DFT results

We ran r²SCAN+rVV10 on a C atom (in CH3O; bonded to 3 H and O) of the adsorbed product of the step OH* + MeOH → OMe* + H2O on hydroxylated anatase TiO$_2$ (001) facet with 4.7 singly coordinated OH groups per nm² (coverage 0.78 per nm²) (remark: the real surface's full reconstruction is left out; the product may have lower forms) and found that its r(C-H) is 1.09 Å, its r(C-O) is 1.43 Å and its height relative to the topmost heavy atom of the surface before adsorption is 1.3 Å.